Calculations on InVO$_{4}$ (indium orthovanadate) (I4$_{1}$/a) with MACE-MPA-0 (machine-learned potential) yield a lowest optical phonon at the zone centre (negative if imaginary) of 107.3 cm⁻¹. With PET-MAD-S 1.6 (machine-learned potential), we obtain for Na$_{2}$KSb (R3m) a shear modulus (Hill average) of 8.86 GPa, a Young's modulus (Hill average) of 21.41 GPa, an elastic constant C11 of 38.96 GPa, an elastic constant C12 of 8.44 GPa, an elastic constant C13 of 1.04 GPa and an elastic constant C33 of 19.61 GPa.